Calculated properties

YScCu2Ga2 (P-3m1), at 6 GPa by PBEsol → near-Fermi-level density of states (DOS, window half-width ≈ 0.2 eV) 0.492 states/eV per atom
As4Ca2Cs3RbSr2 (Fmm2, #42) by rev-vdW-DF2 → E_f -0.9 eV per atom
Al4Ga3N8Sc (P3m1, #156) by PET-MAD-S 1.6 (machine-learned potential) → lowest ω_opt(Γ) (< 0 if imaginary) 56.61 cm^-1, κl,avg (300 K) 89.60 W/(m K), phonon thermal conductivity κph in the plane normal to c at 300 K 113.9 W/(m K), c-axis κ_lat at 300 K 40.96 W/(m K), orientation-averaged phonon thermal conductivity at 300 K for isotopically pure material 93.79 W/(m K)
Cd5S4Se2Zn (P3m1, #156) by PBEsol → E_f -0.6 eV per atom